According to DFT-r2SCAN, AgCuPd14 (Amm2) has a magnetisation of 0.23 T and a spin polarisation at Fermi level of -56 %.

At the DFT-r2SCAN level, Co3YZr2 (P4/mmm) shows a magnetisation of 0.26 T and a spin polarisation at Fermi level of 45 %.

According to DFT-r2SCAN, Na2PbRhF8 (P2/m) has a magnetisation of 0.065 T.

At the r²SCAN+U level, BaCl6NaU (P-31c) shows a magnetisation of 0.12 T.

According to r²SCAN+U, Ag3Ni4O12Sr (Im-3) has a magnetisation of 0.17 T and a spin polarisation at Fermi level of 100 %.

According to DFT-r2SCAN, BaF8LiNp (I-4) has a magnetisation of 0.13 T.

According to DFT-r2SCAN, K2BaYF8 (I-4m2) has a magnetisation of 0.055 T and a spin polarisation at Fermi level of -100 %.

At the DFT-r2SCAN level, CuNa2O12P4 (C2/c) shows a magnetisation of 0.048 T.